amorphous InGaZnO4 of low density (5.24 g/cm³), O atom (neighbours Ga at 1.83 Å (which has 3 O), Ga at 1.86 Å (5 O), Zn at 1.99 Å (5 O); 2.77 Å from the defect) at an O vacancy with one H 2.5 Å away (charge 0; as H on metal; the missing O was bonded to 1 Ga and 2 Zn; the metals nearest to the vacant site are Ga at 1.7 Å, Zn at 1.8 Å, Zn at 2.2 Å, Ga at 3.5 Å and Zn at 3.6 Å) by r2SCAN (remark: not checked against measurements; a learned potential made the glass; this form is never the stable one in HSE06) → isotropic ¹⁷O hyperfine coupling -39.2 MHz, principal ¹⁷O hyperfine value (smallest in size) -26.9 MHz, principal ¹⁷O hyperfine value (middle in size) -27.2 MHz, principal ¹⁷O hyperfine value (largest in size) -63.7 MHz